DFT results

* hexagonal GeSb4Te7 (space group P-3m1), -0.5% (0001) biaxial strain: rev-vdW-DF2 E(ε) − E(0) 0.354 meV atom⁻¹, mean in-plane stress σ_∥ (positive = tensile) -0.360 GPa
* trigonal SiGe (space group P3m1), P = 1 GPa: MACE-MPA-0 (machine-learned potential) lowest optical phonon frequency at Γ (imaginary shown as negative) 62.02 1/cm
* orthorhombic VCrSe4 (space group Imma), P = 1 GPa: HSE06 calculated band gap E_g 0.00 eV
* LaVS4 (space group P2/m): r2SCAN+D3(BJ)-ATM calculated band gap E_g 0.00 eV